Computed values

[r2SCAN] (001)-oriented tetragonal AcSeF surface (P4/nmm): surface energy per unit area = 0.49 J/m²
[r2SCAN] (01-12)-oriented trigonal Ca9La2O12 surface (P-3m1): surface energy per unit area = 1.05 J/m²
[r2SCAN] (011)-oriented monoclinic Zr6Ga2C surface (P21/c): surface energy per unit area = 1.59 J/m²
[r2SCAN+rVV10] (012)-oriented orthorhombic CsAgTe surface (Pmma): surface energy per unit area = 0.29 J/m²
[PBEsol] karrooite (MgTi2O5), (023) surface: surface energy per unit area = 0.79 J/m²
[r2SCAN] YZrOs4 (P63mc), (20-23) surface: surface energy per unit area = 2.60 J/m²
[r2SCAN+rVV10] Cs2(N3)I (I4/mmm), (111) surface: surface energy per unit area = 0.29 J/m²
[r2SCAN] (11-1)-oriented monoclinic Zr3Pt2CuIn2Sb surface (Cm): surface energy per unit area = 1.59 J/m²